With scalar-relativistic r2SCAN, we obtain for an isolated neutral Ta–W atom pair (lowest state found, referenced to the free atoms) (remark: not checked against measurements) an interaction energy at a separation of 0.45 Å of 7146.6 eV, an interaction energy at a separation of 0.5 Å of 5021.7 eV, an interaction energy at a separation of 0.6 Å of 2543.8 eV, an interaction energy at a separation of 0.7 Å of 1362.4 eV, an interaction energy at a separation of 0.8 Å of 765.0 eV and an interaction energy at a separation of 0.9 Å of 440.3 eV.
With r2SCAN + T-matrix and Boltzmann transport, we obtain for interstitial Cl in diamond cubic silicon (space group Fd-3m) (1×10²⁰ cm⁻³ of defects in the +1 charge state, neglecting phonon-carrier scattering) (remark: this method missed its lab check on dopants that give free carriers; rough, as an atom is too loosely held to be harmonic) a lattice thermal conductivity at 300 K with defect scattering from force-constant changes only (defect mass neglected) of 108 W m-1 K-1.
Calculations on the aqueous complexation reaction [Ga(H2O)6]³⁺ + C2H3O3⁻ = [Ga(C2H3O3)(H2O)4]²⁺ + 2 H2O (ligand, in any protonation state: glycolate) with ωB97M-V/C-PCM//B3LYP-D4 with no outer waters (remark: the same calculation in ωB97M-V/SMD missed its lab check) yield a log K for binding at 25 °C of 18.0.
With HSE06, we obtain for P-site Ge in ZB indium phosphide (most stable geometry for each charge state) an isotropic elastic dipole in charge state -1 with the Fermi level at the VBM (positive for lattice expansion) of 3.1 eV.
Calculations on a Ga atom (neighbours O at 1.83, 1.85, 1.88 and 1.90 Å; nearest metal Ga at 3.05 Å; 4.72 Å from the defect) at an O vacancy (charge +1; the missing O was bonded to 3 Ga; nearest metals Ga at 1.7 Å, Ga at 1.9 Å, Ga at 2.3 Å, In at 3.5 Å and Ga at 3.7 Å) in a-InGaO (In:Ga = 1:5) with HSE06 on r2SCAN geometries (remark: not checked against measurements; a learned potential made the glass; this method's Ga and In couplings were 30 to 70% too small in two measured radicals; the isotropic part lacks core polarization; this form is never the stable one in HSE06) yield an isotropic ⁶⁹Ga hyperfine interaction A_iso of 38.3 MHz, a smallest-magnitude ⁶⁹Ga A-tensor principal value of 35.8 MHz, an intermediate-magnitude ⁶⁹Ga A-tensor principal component of 36.0 MHz and a ⁶⁹Ga hyperfine tensor eigenvalue of greatest magnitude of 42.9 MHz.
Calculations on Al/Ta-substituted SrTiO3 in the perovskite structure (1 Ti-site Al and 1 Ti-site Ta per 8 f.u.) (lowest-energy configuration found, zero stress, space group Pm, pseudocubic axes with a ≤ b ≤ c) with LDA (remark: not checked against measurements) yield a lattice constant a of 3.844 Å, a lattice constant b of 3.844 Å, a c of 3.874 Å, a Vf.u. of 57.25 Å^3 and an average M–X–M angle between connected octahedra of 171.6 °.
With r2SCAN+rVV10, we obtain for the reaction HfCl4 → HfCl3* + Cl* at a full inhibitor layer of butyl(dimethylamino)dimethylsilane (bound by SiMe2(nBu)(NMe2) → SiC8H20N* + ½ H2; 1.3 per nm²), less one molecule per cell, on bare Cu(111) surface (simulation cell cross-section 1.48 nm²) a Hf–Cl distance between the reacting atoms in the transition state of 3.25 Å and a Cl–Cu distance between the reacting atoms in the transition state of 2.40 Å.
Calculations on an O atom (neighbours Ga at 1.91 Å (which has 4 O), Ga at 1.91 Å (4 O), Ga at 1.94 Å (5 O); 2.4 Å from the defect) at an O vacancy holding two H (charge +1; as two H on metals; the missing O was bonded to 1 In and 2 Ga; nearest metals Ga at 1.8 Å, In at 2.4 Å, In at 3.1 Å, Ga at 3.3 Å and Ga at 3.4 Å) in a-InGaO (In:Ga = 1:2) with LAK on r2SCAN geometries (remark: a learned potential made the glass; this form is never the stable one in HSE06) yield a ¹⁷O Fermi contact term of -29.4 MHz, a ¹⁷O hyperfine principal value (smallest in magnitude) of -22.7 MHz, a ¹⁷O hyperfine tensor eigenvalue of second-largest magnitude of -23.0 MHz and a principal value of A(¹⁷O) with the largest magnitude of -42.5 MHz.
Calculations on W-site Er in 2H-tungsten disulfide (space group P6_3/mmc) with DD-RSH-CAM (remark: a charge may not be stable; this method missed its lab check) yield a lowest charge state that is stable of -3 e.
With RPBE//rev-vdW-DF2, we obtain for the reaction NbI5(g) + 2 SiHCl3(g) + 9/2 H2(g) → NbSi2(s) + 6 HCl(g) + 5 HI(g) (remark: this method missed its lab check, putting depositions too far uphill) a reaction energy without zero-point or thermal corrections of 5.75 eV, a free energy of reaction, ΔGr, at 200 °C and a partial pressure of 1 bar for each gas of 3.17 eV, a free energy of reaction, ΔGr, at 300 °C and a partial pressure of 1 bar for each gas of 2.67 eV and a free energy of reaction, ΔGr, at 400 °C and a partial pressure of 1 bar for each gas of 2.18 eV.
Calculations on one H2O molecule in HfAl2O5 glass (at the limiting aperture of a single model cell, centered 1.73 Å from the closest atom of the undeformed glass, with a nearest contact of 1.30 Å from diffusant H to network O) with r2SCAN+rVV10 (remark: not checked against measurements; a learned potential made the glass; for the intact gas, which may also react with the glass; counted from a lower form of the glass) yield an activation energy for diffusion, from the most stable site to the top of the easiest path through the glass of 2.12 eV.
Calculations on a surface Zn atom (bonded to 3 O, and to Cl of the adsorbate; 1.7 Å below the adsorbate-free surface's top heavy atom) beside intact adsorbed GaCl3 on bare amorphous InGaZnO4 (coverage 0.86 per nm²) with HSE06 ΔSCF on r2SCAN+rVV10 geometries (remark: its lab check passed, but had no case like this; one small patch, and a learned potential made the glass; partly dissociated, with a bond stretched by over 18%) yield a Zn 2p3/2 core-level shift with respect to the substrate line of 0.41 eV.
With PBE0-D3(BJ)//ωB97X-D3(BJ), we obtain for the gas-phase ion-pair formation e⁻ + ZrCl2(NH2) → ZrCl2⁺ + NH2⁻ + e⁻ (remark: not checked against measurements) a thermodynamic threshold (T = 0 K) of 11.13 eV.
Calculations on V adatom on a free-standing 1T-SnS2 monolayer containing a single top-layer S vacancy (at the saddle point for penetration through the sheet) with r2SCAN+rVV10 yield a deformation energy of the sheet of 1.40 eV.
Calculations on an In atom (bonded to 5 O; to 6 O without the defect; 2.36 Å from the defect) at an O vacancy (charge +2; the missing O was bonded to 3 In and 1 Zn; nearest metals Zn at 2.3 Å, In at 2.3 Å, In at 2.4 Å, In at 2.7 Å and Zn at 3.1 Å) in amorphous InGaZnO_x (In/Ga/Zn molar ratio 10/1/1) with r²SCAN (remark: such values missed their lab check, which had only other elements; a learned potential made the glass) yield a C_Q (e²qQ/h) of ¹¹⁵In of 360 MHz and an electric-field-gradient (EFG) asymmetry η of 0.89.
Calculations on the gas-phase reaction Sb(OEt)3 + NH3 → Sb(NH2)(OEt)2 + EtOH with r2SCAN-D4//PBE0-D3(BJ) (remark: not checked against measurements; the barrier from the reactants' complex may be much higher) yield a HTS − ΣH(separated reactants) at 298 K, one step of 60.0 kJ/mol.
With RPBE//rev-vdW-DF2, we obtain for breakdown of CHNH2 already adsorbed on ruthenium (10-15) into NH2* and CH* a forward barrier Ea,fwd, referenced to the adsorbed reactant of 0.94 eV.
With HSE06-D3//r2SCAN+rVV10, we obtain for HCOOH adsorbed on amorphous SiO2 with 2.1 OSiMe3 and 2.1 OH per nm² (non-dissociative adsorption, θ = 0.69 nm⁻²) (remark: not checked against measurements; distant slab atoms move, so it may depend on the cell's size; one small patch, and a learned potential made the glass; the surface is metastable, as it has a lower form; at best metastable, as a reacted form is lower in r2SCAN+rVV10) an adsorption energy (negative if bound) of -0.64 eV.
Calculations on Hf-site Ti in HfO2 (hafnium oxide) (space group Pca2_1) (most stable geometry for each charge state) with DD-r2SCAN (remark: not checked against measurements) yield a charge-state -2 relaxation volume, Fermi level pinned to the valence band edge of 4.5 Å^3 and an Ω_rel for q = -2 with EF at the conduction-band minimum of 0.9 Å^3.
With scalar-relativistic PBE0, we obtain for an isolated neutral Mn–Bi atom pair (lowest state identified, atoms colliding head-on, vs. initial relative kinetic energy) (remark: not checked against measurements; lacks spin-orbit coupling, which matters here) a r_min(E = 1 eV) of 2.082 Å, a r_min(E = 3 eV) of 1.945 Å, a r_min(E = 10 eV) of 1.717 Å, a r_min(E = 30 eV) of 1.460 Å, a r_min(E = 100 eV) of 1.167 Å and a r_min(E = 300 eV) of 0.904 Å.
With a collision-limit estimate on ωB97M(2)//PBE0-D3(BJ), we obtain for the gas-phase reaction Nb(NtBu)I3 → Nb(NtBu)I2 + I (remark: not checked against measurements) a log10 of an upper bound on the high-pressure rate constant in s⁻¹ at 200 °C of -16.3, a log10 of an upper bound on the high-pressure rate constant in s⁻¹ at 300 °C of -10.2 and a log10 of an upper bound on the high-pressure rate constant in s⁻¹ at 400 °C of -6.0.
With HSE06, we obtain for interstitial oxygen in amorphous indium gallium oxide (In:Ga = 3:1) (site relaxing to a peroxide at q = 0, first O: d(O–In) = 2.11, 2.13 Å, second O: d(O–In) = 2.12 Å, d(O–Ga) = 2.14 Å) (remark: a learned potential made the glass; not checked against measurements, and a related check on crystals missed; a single hole may be bound too weakly; one site in one model) an Ec − ε(1-/2-) of 1.19 eV and an ε(1-/2-) − Ev of 1.06 eV.
Calculations on Pd5CdSe (space group P4/mmm) (r2SCAN structure) with r2SCAN+SOC + Boltzmann transport with a constant mean free path (remark: not checked against measurements) yield a three-axis average of the transverse orbital MR at a field-mean free path product of 100 T nm of 1.5 %, a three-axis average of the transverse orbital MR at a field-mean free path product of 1000 T nm of 42 %, an orbital LMR at B × MFP = 100 T nm (mean of three axes) of 0.48 % and an orbital LMR at B × MFP = 1000 T nm (mean of three axes) of 17 %.
Calculations on the dissociation of CF3OCH3 into CH3OCF2 and F in the gas phase (parent molecule: methyl trifluoromethyl ether) with PBE0-D3(BJ)//ωB97X-D3(BJ) (remark: not checked against measurements) yield a dissociation energy at 0 K of 5.30 eV.
Calculations on the reaction HexSH → C6H13S* + H* (by S-H scission; HexSH = hexanethiol) on bare Mo(110) (1.12 nm² cell) with RPBE//r2SCAN+rVV10 (remark: not checked against measurements) yield a ΔEr for forming the adsorbed products from the non-interacting reactants of -2.13 eV.
Calculations on the first intermediate in the aqueous cleavage of the Ti-N bond of Ti(OH)3-NH2 (a cluster model of the oxidised surface of a nitride of Ti) by HCl (3 further explicit waters, etchant at 1 mol/L, its parts already together, a path on which the metal first binds the new group; at this point: with the bond whole and a new group other than water on the metal) with B3LYP-D4/C-PCM yield a length of the Ti–N bond to the leaving group of 1.943 Å, a titanium–chlorine distance in the new bond of 2.380 Å and an angle θ between the newly formed bond and the bond to the leaving group (LG) of 98 °.
Calculations on the gas-phase reaction Mo(Me-amd)3 → Mo(Me-amd)2 + Me-amd (Me-amd: N,N'-dimethylacetamidinato) with ωB97M(2)//PBE0-D3(BJ) (remark: not checked against measurements) yield an enthalpy of bond dissociation at 298 K of 354.9 kJ/mol.
Calculations on one layer of AlS, isostructural with monolayer GaSe, placed on one polar layer of α-In2Se3 (2×2 on √3×√3 cells, rotated by 30°, the polar layer strained to fit, the polar layer's dipole towards GaSe-type AlS, which lies on its fourfold side) with optB86b-vdW (remark: not checked against measurements) yield a conduction band offset (GaSe-type AlS's edge minus the polar layer's) of 0.263 eV and a conduction band edge of GaSe-type AlS relative to the vacuum below the polar layer of -5.479 eV.
With r²SCAN, we obtain for Pt2Si (diplatinum silicide) (space group I4/mmm) (remark: not checked against measurements) a Schottky disorder energy per formula unit, well-separated vacancies of 3.49 eV, an antisite pair formation energy (non-interacting defects) of 5.75 eV, a formation energy of an Pt Frenkel pair (isolated vacancy and interstitial) of 4.03 eV and a formation energy of an Si Frenkel pair (isolated vacancy and interstitial) of 4.28 eV.
With ωB97M-V without VV10//ωB97X-D3(BJ), we obtain for gaseous H2Se (name: hydrogen selenide) (remark: not checked against measurements) an isotropic static electronic polarizability of 4.64 Å^3.
With ωB97X-D3(BJ), we obtain for the gas-phase reaction SiCl3(CH2CH2CH3) + Si(O)(OSiH3)3 → SiCl3(CHCH2CH3) + Si(OH)(OSiH3)3 (second reactant: a molecular model of a non-bridging oxygen, which is an Si-O radical; surface modeled: silica) an entropy of reaction at 298 K and 1 bar of 9.3 J/(mol K) and a ΔZPE of reaction of -4.2 kJ/mol.
With RPBE//rev-vdW-DF2, we obtain for C2H2 adsorbate on Ni-terminated δ-Ni2Si(100) (lattice axes b < a < c) (remark: the same calculation in rev-vdW-DF2 missed its lab check) an adsorption energy E_ads (negative = bound) of -1.43 eV and a formation energy relative to CH4(g) and H2(g) of 3.11 eV.